crystal & space group & theory & remark & energy of mixing from Na2MoF6 and Na2MoCl6 in the P-31m structure [meV/atom] \\
\hline
Na2MoCl2F4 & C2/m & LDA & doubtful: it includes the strain energy of another functional's geometry & -6.373 \\